crystal	system	functional	remark	lowest-formation-energy charge state with the Fermi level at the valence band edge of amorphous InGa3Zn2O8 [e]	most stable charge state when EF lies at the CBM of a-InGa3Zn2O8 [e]
defect complex V_O + 2 H near the heterointerface of an amorphous Al2O3 film on amorphous InGa3Zn2O8	0.7 Å into the amorphous Al2O3 from interface 1	TASK	one site in one model; shallow levels aren't counted; the passivant doesn't stay bonded at the defect; includes a wider rearrangement of the stack	4	0.00
V_O + H near the interface of a-HfO2 on a-InGa3Zn2O8	0.1 Å into the amorphous HfO2 from interface 2	TASK	one site in one model; shallow levels aren't counted; the passivant doesn't stay bonded at the defect; a nearby site is lower; a lower state of another sort isn't counted	3	1